Relaxed structures from a DFT study of these cases:
- an O vacancy with added H near the interface of SiO2 on Si(001)
- an O vacancy near the interface of SiO2 on Si(001)

They can include metastable forms and reference structures, such as a clean host or a free molecule. Learned potentials proposed many of the starting structures, and made any amorphous part.

A periodic cell (H7O85Si166, charge +1), relaxed in r2SCAN:
258
Lattice="12.1738 0 0 0 12.1738 0 -0.3008 0.1299 29.8115" pbc="T T T"
O 0.975 8.326 0.005
O 5.978 6.078 0.099
Si 9.371 11.248 0.113
O 3.815 1.39 0.214
Si 2.469 8.948 0.409
Si 2.266 0.923 0.542
O 10.427 10.085 0.482
Si 4.49 5.556 0.633
Si 11.737 7.675 0.635
Si 7.125 10.57 0.626
Si 5.295 1.922 0.694
Si 11.916 3.912 0.728
Si 7.466 6.627 0.666
Si 9.567 3.287 0.887
O 9.892 0.303 1.014
Si 2.329 10.983 1.683
Si 3.526 7.341 1.827
Si 6.12 0.082 1.921
Si 1.123 2.439 1.946
Si 7.21 8.595 1.932
Si 10.916 9.43 1.926
Si 8.423 4.973 2.027
Si 12.112 5.868 1.986
Si 4.83 3.74 2.064
Si 9.67 1.398 2.214
Si 4.18 11.565 3.145
Si 5.332 8.017 3.241
Si 0.52 10.422 3.166
Si 2.927 3.149 3.31
Si 1.773 6.646 3.262
Si 9.045 9.099 3.331
Si 7.811 0.696 3.429
Si 11.588 1.791 3.446
Si 6.652 4.294 3.402
Si 10.254 5.562 3.384
Si 1.131 8.556 4.545
Si 3.551 1.229 4.557
Si 6.001 6.188 4.639
Si 4.757 9.812 4.629
Si 10.884 3.687 4.69
Si 2.374 4.923 4.722
Si 8.446 10.97 4.667
Si -0.046 12.119 4.722
Si 7.213 2.493 4.78
Si 9.659 7.351 4.759
Si 1.784 0.62 6.013
Si 5.338 1.849 6.011
Si 0.528 4.315 6.044
Si 4.21 5.54 6.036
Si 11.527 7.983 6.02
Si 2.935 9.167 5.974
Si 6.599 10.381 6.01
Si 10.261 11.57 6.046
Si 9.071 3.082 6.072
Si 7.808 6.745 6.058
Si 5.99 0.04 7.371
Si 9.668 1.243 7.399
Si 1.15 2.465 7.366
Si 4.786 3.689 7.377
Si 8.438 4.911 7.408
Si -0.068 6.145 7.389
Si 3.573 7.364 7.377
Si 7.212 8.572 7.406
Si 10.881 9.771 7.417
Si 2.36 10.981 7.379
Si 7.817 0.656 8.737
Si 11.498 1.869 8.738
Si 2.966 3.092 8.734
Si 10.275 5.532 8.746
Si 1.756 6.738 8.745
Si 4.176 11.6 8.739
Si 6.611 4.279 8.753
Si 5.395 7.953 8.764
Si 9.045 9.163 8.773
Si 0.531 10.414 8.757
Si -0.071 0.075 10.122
Si 3.569 1.269 10.096
Si 7.224 2.473 10.128
Si 10.896 3.699 10.103
Si 2.373 4.908 10.107
Si 6.001 6.101 10.121
Si 9.64 7.318 10.129
Si 1.125 8.566 10.084
Si 4.799 9.796 10.096
Si 8.438 11.02 10.102
Si 2.956 9.187 11.408
Si 1.751 0.696 11.485
Si 5.383 1.862 11.478
Si 9.066 3.102 11.468
Si 0.566 4.28 11.47
Si 4.179 5.507 11.499
Si 7.822 6.692 11.506
Si 11.479 7.943 11.45
Si 6.611 10.422 11.46
Si 10.261 11.649 11.46
Si 9.683 1.31 12.847
Si -0.035 6.107 12.793
Si 3.583 7.396 12.782
Si 7.197 8.572 12.775
Si 10.836 9.785 12.76
Si 2.351 11.001 12.756
Si 6.01 0.063 12.855
Si 1.165 2.501 12.922
Si 4.78 3.671 12.879
Si 8.445 4.862 12.906
Si 1.775 6.786 14.144
Si 8.993 9.219 14.11
Si 0.511 10.373 14.055
Si 4.141 11.584 14.146
Si 7.852 0.74 14.202
Si 10.355 5.512 14.178
Si 5.381 8.017 14.151
Si 11.496 1.884 14.267
Si 6.579 4.229 14.278
Si 3.006 3.029 14.351
Si 9.707 7.398 15.393
Si 2.677 5.089 15.507
Si 5.997 6.191 15.454
Si 1.111 8.595 15.476
Si 8.402 11.052 15.49
Si -0.106 12.123 15.475
Si 4.787 9.807 15.557
Si 3.582 1.111 15.675
Si 10.853 3.709 15.66
Si 7.122 2.393 15.759
H 1.357 5.088 16.453
Si 7.943 6.619 16.653
Si 1.776 0.092 16.844
Si 11.335 8.357 16.766
Si 2.853 9.359 16.822
Si 6.449 10.942 16.799
Si 10.326 11.304 16.809
Si 8.819 3.568 16.908
Si 5.535 1.054 17.03
O 8.253 5.09 17.148
Si 4.382 5.613 17.054
Si 0.245 4.373 17.346
O 10.805 9.803 17.304
O 2.334 10.812 17.353
H 4.8 4.325 17.68
O 7.827 7.668 17.89
H 10.102 12.14 18.016
O 11.649 7.512 18.121
O 3.072 8.398 18.148
O 1.259 0.745 18.245
O 1.124 3.324 18.199
O 6.871 10.19 18.208
O 9.186 3.12 18.44
Si 4.165 7.322 18.692
Si 11.692 6.066 18.815
Si 7.034 8.705 18.837
O 5.543 8.102 19.017
Si 1.606 2.058 19.1
O 10.186 5.552 19.109
Si 4.627 1.332 19.242
O 3.209 2.167 19.281
Si 9.587 4.138 19.649
O 4.352 12.004 19.824
O 0.408 6.155 20.144
O 3.704 6.708 20.142
O 5.631 2.14 20.22
O 7.87 8.823 20.204
O 10.788 3.425 20.429
O 0.784 1.979 20.483
O 8.32 4.519 20.524
H 2.155 10.978 20.573
O 6.028 5.687 20.823
H 2.389 7.858 21.009
O 10.568 0.891 21.136
O 7.999 1.515 21.12
O 8.675 11.173 21.12
Si 3.474 11.367 21.064
Si 11.519 2.209 21.19
Si 4.671 6.336 21.422
Si 8.137 9.705 21.538
Si 6.533 2.023 21.561
Si 7.199 4.892 21.601
Si 0.518 6.857 21.611
O 1.66 7.994 21.624
Si 9.092 0.454 21.666
O 4.231 10.083 21.685
O 11.3 7.567 22.007
O 3.333 0.328 22.212
O 6.645 3.5 22.216
O 5.038 7.679 22.221
O 3.951 5.224 22.339
O 6.741 9.768 22.335
O 9.255 9.064 22.484
O 5.848 1.024 22.643
O 0.802 5.638 22.631
Si 5.242 9.237 22.608
O 11.743 2.681 22.713
O 7.725 5.84 22.799
Si 4.324 1.105 23.222
O 3.895 2.657 23.171
O 9.933 4.58 23.186
Si 10.415 8.212 23.188
O 9.021 0.515 23.28
Si 3.852 4.201 23.598
Si 10.964 3.528 23.854
Si 8.931 5.659 23.868
O 9.719 7.046 24.08
Si 1.07 5.287 24.18
O 11.332 9.105 24.187
O 4.983 9.419 24.201
O 2.427 4.443 24.308
O 11.304 0.256 24.448
Si 9.847 0.934 24.597
O 4.247 0.428 24.694
O 10.068 2.528 24.743
O -0.131 4.344 24.737
O 5.026 4.499 24.678
O 1.162 6.656 25.015
O 1.7 11.989 24.958
O 4.803 7.04 25.134
O 8.394 5.115 25.279
Si 5.436 8.492 25.459
O 7.063 8.474 25.597
Si 0.221 12.153 25.596
Si 11.19 9.357 25.795
Si 3.083 12.262 25.77
O 9.078 0.443 25.904
Si 4.938 5.606 25.86
O 9.592 9.411 26.032
O -0.248 10.735 26.264
Si 1.121 7.362 26.469
O 2.265 8.506 26.506
O 0.312 1.305 26.566
O 11.864 8.119 26.614
Si 8.089 9.253 26.592
O 2.909 1.383 26.736
O 3.304 10.991 26.736
Si 7.745 5.062 26.752
O 3.665 5.241 26.765
O 6.273 5.726 26.751
O 7.47 10.738 26.797
O 4.823 8.963 26.885
O 7.461 3.535 27.176
Si 8.283 12.082 27.183
Si 3.325 9.465 27.26
Si 1.554 1.917 27.459
O 1.746 3.537 27.619
O 1.371 6.192 27.582
O 7.271 1.018 27.76
Si 2.468 4.997 27.812
O 8.725 5.859 27.772
O 8.206 8.468 27.999
Si 7.286 2.502 28.399
O 9.33 11.716 28.359
Si 8.747 7.15 28.786
O 1.267 1.201 28.887
O 3.026 9.372 28.85
H -0.155 4.287 29.133
O 5.892 2.605 29.235
H 6.039 10.481 29.193
O 8.56 2.789 29.346
O 3.155 5.159 29.275
O 10.275 7.412 29.326

A periodic cell (H7O85Si166, net moment 1 μB), relaxed in r2SCAN:
258
Lattice="12.1738 0 0 0 12.1738 0 -0.3008 0.1299 29.8115" pbc="T T T"
O 0.97 8.334 -0.002
O 5.975 6.076 0.099
Si 9.358 11.254 0.113
O 3.812 1.395 0.209
Si 2.465 8.958 0.4
Si 2.261 0.93 0.536
O 10.414 10.091 0.477
Si 4.486 5.558 0.636
Si 11.732 7.683 0.63
Si 7.113 10.572 0.628
Si 5.29 1.928 0.694
Si 11.906 3.915 0.728
Si 7.463 6.623 0.667
Si 9.559 3.289 0.889
O 9.879 0.307 1.017
Si 2.321 10.989 1.679
Si 3.518 7.346 1.821
Si 6.111 0.086 1.923
Si 1.113 2.439 1.945
Si 7.203 8.594 1.93
Si 10.907 9.436 1.922
Si 8.412 4.971 2.032
Si 12.101 5.874 1.981
Si 4.82 3.742 2.068
Si 9.659 1.401 2.218
Si 4.17 11.567 3.146
Si 5.323 8.015 3.239
Si 0.512 10.424 3.162
Si 2.915 3.147 3.312
Si 1.762 6.648 3.257
Si 9.037 9.099 3.33
Si 7.801 0.696 3.434
Si 11.578 1.79 3.448
Si 6.64 4.29 3.409
Si 10.245 5.561 3.385
Si 1.118 8.556 4.542
Si 3.538 1.226 4.561
Si 5.986 6.184 4.641
Si 4.745 9.809 4.628
Si 10.87 3.685 4.694
Si 2.358 4.924 4.721
Si 8.436 10.967 4.669
Si 12.119 12.116 4.722
Si 7.198 2.488 4.789
Si 9.645 7.349 4.76
Si 1.771 0.616 6.019
Si 5.322 1.841 6.021
Si 0.514 4.313 6.049
Si 4.193 5.536 6.038
Si 11.515 7.978 6.02
Si 2.921 9.162 5.973
Si 6.586 10.375 6.011
Si 10.254 11.563 6.048
Si 9.057 3.079 6.08
Si 7.792 6.74 6.059
Si 9.659 1.234 7.4
Si 1.132 2.461 7.371
Si 4.763 3.684 7.381
Si 8.418 4.909 7.415
Si 12.09 6.142 7.394
Si 3.554 7.36 7.38
Si 7.192 8.564 7.407
Si 10.869 9.762 7.421
Si 2.346 10.972 7.383
Si 5.972 12.2 7.379
Si 7.808 0.643 8.733
Si 11.482 1.863 8.747
Si 2.945 3.086 8.744
Si 6.586 4.279 8.757
Si 10.258 5.529 8.753
Si 1.74 6.732 8.753
Si 5.375 7.948 8.768
Si 9.028 9.147 8.77
Si 0.52 10.401 8.763
Si 4.157 11.581 8.752
Si -0.087 0.061 10.124
Si 3.547 1.254 10.099
Si 7.213 2.463 10.111
Si 10.882 3.698 10.111
Si 2.356 4.904 10.119
Si 5.971 6.102 10.13
Si 9.621 7.311 10.14
Si 1.11 8.555 10.1
Si 4.766 9.772 10.122
Si 8.414 10.997 10.097
Si 10.237 11.624 11.447
Si 1.731 0.678 11.494
Si 5.378 1.851 11.454
Si 9.041 3.105 11.461
Si 0.551 4.277 11.483
Si 4.158 5.503 11.52
Si 7.795 6.685 11.51
Si 11.463 7.934 11.464
Si 2.931 9.144 11.456
Si 6.591 10.401 11.467
Si 9.654 1.292 12.806
Si -0.053 6.106 12.816
Si 7.163 8.553 12.795
Si 10.813 9.775 12.773
Si 2.319 10.976 12.776
Si 5.98 12.227 12.84
Si 1.164 2.492 12.922
Si 4.786 3.647 12.85
Si 8.422 4.864 12.915
Si 3.519 7.348 12.864
Si 8.967 9.203 14.121
Si 0.477 10.358 14.093
Si 4.123 11.569 14.148
Si 7.82 0.748 14.169
Si 11.45 1.893 14.216
Si 10.329 5.516 14.183
Si 5.353 7.986 14.187
Si 3.032 3.05 14.313
Si 6.557 4.231 14.283
Si 1.713 6.711 14.258
Si 9.686 7.397 15.428
Si 5.954 6.163 15.51
Si 1.049 8.576 15.538
Si 8.363 11.067 15.452
Si -0.125 12.166 15.455
Si 3.566 1.126 15.64
Si 10.861 3.705 15.63
Si 4.755 9.797 15.571
Si 2.46 4.931 15.65
Si 7.129 2.398 15.751
Si 0.79 3.715 16.709
Si 7.924 6.588 16.676
Si 1.758 0.139 16.831
Si 11.255 8.429 16.845
Si 2.807 9.38 16.842
Si 6.432 10.938 16.79
Si 10.273 11.393 16.761
Si 8.854 3.551 16.913
Si 5.522 1.057 17.002
Si 4.281 5.582 17.046
O 8.278 5.069 17.18
O 10.724 9.902 17.29
O 2.297 10.846 17.35
H 4.755 4.355 17.754
H 0.627 5.736 17.752
H 10.023 0.084 17.945
O 7.839 7.634 17.928
O 1.264 0.8 18.241
O 3.039 8.431 18.179
O 6.896 10.18 18.188
O 1.016 3.408 18.323
O 11.453 7.715 18.297
O 9.212 3.074 18.442
Si 4.133 7.323 18.669
Si 11.88 6.24 18.785
Si 7.023 8.694 18.825
O 10.556 5.323 18.851
O 5.522 8.111 18.957
Si 1.597 2.106 19.119
Si 4.622 1.355 19.213
O 3.211 2.201 19.28
Si 9.735 4.129 19.569
O 4.352 12.023 19.803
O 5.649 2.141 20.193
O 0.476 6.307 20.185
O 3.736 6.734 20.154
O 7.818 8.82 20.223
O 8.506 4.761 20.393
O 0.821 1.966 20.53
O 10.758 3.374 20.529
H 2.154 11.027 20.602
O 6.113 5.743 20.77
O 8.034 1.453 21.05
H 2.446 7.941 21.137
O 8.749 11.132 21.144
Si 3.492 11.396 21.055
O 10.627 0.842 21.173
Si 11.554 2.178 21.233
Si 4.75 6.364 21.39
Si 6.601 2.045 21.496
Si 7.344 4.968 21.48
Si 8.132 9.695 21.549
Si 9.133 0.432 21.659
Si 0.562 6.929 21.67
O 4.229 10.093 21.672
O 1.741 8.024 21.788
O 11.34 7.642 22.045
O 6.829 3.544 22.058
O 3.402 0.359 22.206
O 5.111 7.706 22.205
O 4.053 5.247 22.322
O 6.741 9.845 22.346
O 9.202 9.004 22.52
O 5.912 1.119 22.646
O 0.78 5.659 22.648
Si 5.256 9.267 22.597
O 7.818 5.871 22.742
O 11.784 2.642 22.763
Si 4.38 1.154 23.21
O 3.926 2.698 23.164
O 9.979 4.565 23.22
Si 10.414 8.226 23.221
O 9.024 0.556 23.272
Si 3.901 4.243 23.582
Si 11.008 3.512 23.886
Si 8.969 5.657 23.861
O 9.777 7.029 24.118
Si 1.089 5.304 24.185
O 11.303 9.153 24.215
O 4.98 9.435 24.193
O 2.477 4.509 24.282
O 11.299 0.239 24.456
Si 9.85 0.939 24.599
O 4.272 0.47 24.682
O 5.062 4.516 24.686
O 10.102 2.525 24.785
O -0.076 4.326 24.761
O 1.712 12.008 24.947
O 1.156 6.672 25.026
O 4.807 7.056 25.13
O 8.37 5.125 25.255
Si 5.437 8.51 25.449
O 7.065 8.496 25.593
Si 0.233 12.163 25.593
Si 3.101 0.115 25.749
Si 11.188 9.384 25.824
O 9.065 0.437 25.894
Si 4.949 5.626 25.863
O 9.593 9.437 26.083
O -0.228 10.754 26.288
Si 1.124 7.383 26.474
O 2.265 8.532 26.498
O 0.323 1.323 26.552
O 11.868 8.14 26.629
Si 8.078 9.267 26.607
O 2.918 1.404 26.724
Si 7.746 5.08 26.739
O 3.32 11.014 26.715
O 3.674 5.256 26.763
O 6.279 5.755 26.761
O 7.453 10.75 26.811
O 4.823 8.979 26.878
O 7.454 3.556 27.176
Si 3.328 9.49 27.25
Si 8.273 12.095 27.181
Si 1.563 1.933 27.448
O 1.75 3.554 27.608
O 1.385 6.215 27.588
O 7.263 1.037 27.747
Si 2.475 5.012 27.808
O 8.737 5.873 27.752
O 8.177 8.47 28.009
Si 7.28 2.518 28.395
O 9.318 11.733 28.361
Si 8.741 7.153 28.783
O 3.019 9.398 28.839
O 1.272 1.215 28.875
H -0.167 4.284 29.13
O 5.887 2.615 29.235
H 6.027 10.485 29.195
O 8.556 2.796 29.341
O 3.158 5.159 29.273
O 10.27 7.425 29.317

A periodic cell (H7O85Si166, charge -1), relaxed in r2SCAN:
258
Lattice="12.1738 0 0 0 12.1738 0 -0.3008 0.1299 29.8115" pbc="T T T"
O 5.973 6.08 0.097
Si 9.353 11.258 0.116
O 3.81 1.4 0.205
Si 2.462 8.962 0.398
Si 2.26 0.934 0.537
O 10.411 10.095 0.476
Si 4.484 5.562 0.637
Si 11.728 7.688 0.629
Si 7.109 10.576 0.631
Si 5.289 1.933 0.694
Si 11.903 3.919 0.727
Si 7.461 6.627 0.669
Si 9.556 3.293 0.89
O 9.875 0.313 1.014
Si 2.319 10.992 1.678
Si 3.515 7.35 1.819
Si 6.109 0.091 1.924
Si 1.11 2.444 1.945
Si 7.2 8.597 1.931
Si 10.904 9.44 1.922
Si 8.409 4.974 2.033
Si 12.097 5.878 1.979
Si 4.818 3.746 2.068
Si 9.656 1.406 2.219
Si 4.167 11.571 3.147
Si 5.32 8.018 3.239
Si 0.509 10.428 3.161
Si 2.912 3.151 3.313
Si 1.759 6.652 3.256
Si 9.036 9.103 3.331
Si 7.799 0.701 3.435
Si 11.576 1.794 3.448
Si 6.637 4.293 3.41
Si 10.242 5.565 3.385
Si 1.115 8.559 4.541
Si 3.535 1.23 4.563
Si 5.982 6.187 4.642
Si 4.742 9.812 4.628
Si 10.868 3.689 4.696
Si 2.353 4.928 4.721
Si 8.434 10.972 4.67
Si 12.117 12.12 4.722
Si 7.195 2.492 4.791
Si 9.642 7.352 4.761
Si 1.769 0.62 6.021
Si 5.319 1.845 6.023
Si 4.187 5.54 6.039
Si 11.513 7.981 6.021
Si 2.917 9.166 5.974
Si 6.584 10.38 6.01
Si 10.253 11.566 6.048
Si 9.055 3.082 6.082
Si 0.511 4.317 6.051
Si 7.789 6.743 6.06
Si 9.658 1.236 7.401
Si 1.13 2.464 7.375
Si 4.758 3.688 7.383
Si 8.415 4.912 7.417
Si 12.087 6.146 7.397
Si 3.548 7.364 7.381
Si 7.188 8.568 7.406
Si 10.868 9.765 7.421
Si 2.343 10.975 7.384
Si 5.969 12.204 7.38
Si 7.806 0.645 8.732
Si 2.941 3.089 8.749
Si 11.48 1.866 8.751
Si 6.58 4.283 8.756
Si 10.256 5.531 8.757
Si 1.736 6.733 8.759
Si 5.368 7.955 8.766
Si 9.026 9.147 8.767
Si 0.518 10.404 8.766
Si 4.154 11.585 8.754
Si -0.088 0.064 10.128
Si 3.542 1.256 10.105
Si 7.209 2.466 10.108
Si 10.882 3.701 10.117
Si 2.349 4.905 10.127
Si 5.964 6.109 10.126
Si 9.62 7.316 10.142
Si 1.107 8.558 10.105
Si 4.759 9.776 10.125
Si 8.411 10.995 10.093
Si 10.23 11.626 11.444
Si 1.726 0.684 11.505
Si 5.378 1.855 11.453
Si 9.032 3.108 11.458
Si 0.548 4.275 11.498
Si 4.157 5.507 11.52
Si 7.789 6.686 11.505
Si 11.46 7.936 11.47
Si 2.928 9.147 11.464
Si 6.588 10.402 11.465
Si 9.653 1.295 12.797
Si 4.777 3.647 12.847
Si -0.059 6.111 12.824
Si 7.158 8.553 12.793
Si 10.814 9.784 12.775
Si 2.313 10.98 12.787
Si 5.978 12.228 12.837
Si 1.158 2.489 12.944
Si 8.419 4.87 12.911
Si 3.509 7.345 12.87
Si 8.964 9.206 14.117
Si 0.467 10.374 14.111
Si 7.819 0.752 14.162
Si 11.428 1.903 14.227
Si 10.321 5.504 14.186
Si 5.35 7.979 14.188
Si 4.126 11.575 14.151
Si 3.03 3.066 14.327
Si 6.554 4.231 14.276
Si 1.713 6.696 14.273
Si 9.683 7.396 15.416
Si 8.364 11.071 15.447
Si 5.941 6.153 15.515
Si 1.047 8.576 15.53
Si -0.119 12.195 15.475
Si 3.551 1.136 15.637
Si 10.91 3.728 15.645
Si 4.751 9.795 15.565
Si 7.14 2.404 15.749
Si 2.372 4.902 15.683
Si 0.888 3.333 16.638
Si 7.923 6.583 16.666
Si 11.257 8.417 16.838
Si 2.8 9.39 16.837
Si 6.428 10.941 16.781
Si 10.278 11.384 16.758
Si 1.756 0.175 16.852
Si 8.887 3.559 16.887
Si 5.517 1.062 16.986
Si 4.238 5.573 17.021
O 8.293 5.072 17.178
O 10.721 9.889 17.288
O 2.298 10.854 17.336
H 4.727 4.364 17.754
H 0.715 5.733 17.774
O 7.843 7.631 17.921
H 10.009 12.233 17.95
O 3.04 8.442 18.178
O 6.892 10.177 18.18
O 1.317 0.733 18.333
O 1.013 3.359 18.332
O 11.461 7.69 18.28
O 9.223 3.075 18.427
Si 4.127 7.317 18.645
O 10.601 5.304 18.85
Si 11.93 6.219 18.76
Si 7.019 8.69 18.81
O 5.521 8.1 18.947
Si 1.609 2.09 19.149
Si 4.635 1.358 19.207
O 3.228 2.199 19.327
Si 9.758 4.123 19.55
O 4.385 12.022 19.81
O 3.741 6.734 20.144
O 5.674 2.139 20.185
O 0.485 6.323 20.189
O 7.809 8.819 20.216
O 8.528 4.765 20.38
O 10.748 3.352 20.539
O 0.84 1.963 20.573
H 2.167 11.036 20.587
O 6.124 5.742 20.759
Si 3.506 11.396 21.041
O 8.051 1.452 21.058
H 2.439 7.958 21.145
O 8.752 11.128 21.145
O 10.643 0.826 21.195
Si 11.562 2.171 21.242
Si 4.757 6.363 21.37
Si 6.617 2.05 21.489
Si 7.362 4.971 21.459
Si 8.128 9.691 21.537
Si 9.143 0.425 21.662
Si 0.561 6.931 21.67
O 4.225 10.083 21.665
O 1.755 8.008 21.821
O 6.848 3.55 22.05
O 11.344 7.654 22.051
O 3.417 0.348 22.208
O 5.119 7.698 22.201
O 4.064 5.244 22.309
O 6.739 9.847 22.342
O 9.193 8.999 22.517
O 5.922 1.134 22.649
Si 5.255 9.261 22.585
O 0.756 5.658 22.654
O 7.829 5.876 22.727
O 11.78 2.639 22.777
Si 4.389 1.157 23.203
O 3.922 2.697 23.164
O 9.983 4.569 23.232
Si 10.41 8.23 23.217
O 9.022 0.545 23.278
Si 3.902 4.245 23.569
Si 11.008 3.511 23.893
Si 8.968 5.664 23.855
O 9.776 7.035 24.122
Si 1.083 5.303 24.183
O 11.292 9.164 24.216
O 4.979 9.433 24.184
O 2.478 4.518 24.271
O 11.298 0.242 24.459
Si 9.848 0.94 24.599
O 4.276 0.476 24.682
O 5.058 4.517 24.682
O 10.096 2.526 24.793
O -0.073 4.32 24.773
O 1.712 12.013 24.947
O 1.152 6.67 25.029
O 4.804 7.058 25.128
O 8.357 5.136 25.249
Si 5.434 8.513 25.442
O 7.062 8.499 25.593
Si 0.234 12.166 25.593
Si 3.104 0.121 25.744
Si 11.184 9.389 25.825
O 9.066 0.436 25.898
Si 4.943 5.626 25.857
O 9.591 9.443 26.093
O -0.227 10.757 26.289
Si 1.121 7.386 26.473
O 2.261 8.535 26.495
O 0.323 1.325 26.553
O 11.865 8.144 26.627
Si 8.073 9.271 26.609
O 2.919 1.408 26.722
Si 7.74 5.086 26.734
O 3.318 11.019 26.712
O 3.667 5.26 26.758
O 6.269 5.754 26.761
O 7.447 10.754 26.811
O 4.82 8.983 26.871
O 7.454 3.56 27.173
Si 3.325 9.494 27.245
Si 8.27 12.097 27.181
Si 1.563 1.936 27.448
O 1.748 3.558 27.607
O 1.382 6.221 27.591
O 7.26 1.043 27.745
O 8.73 5.881 27.747
Si 2.472 5.016 27.807
O 8.168 8.474 28.01
Si 7.278 2.524 28.393
O 9.312 11.735 28.362
Si 8.736 7.157 28.784
O 3.017 9.401 28.834
O 1.273 1.218 28.873
H -0.173 4.288 29.128
O 5.886 2.62 29.232
H 6.026 10.493 29.194
O 8.555 2.801 29.339
O 3.159 5.161 29.269
O 10.266 7.431 29.312
O 0.666 8.469 29.805
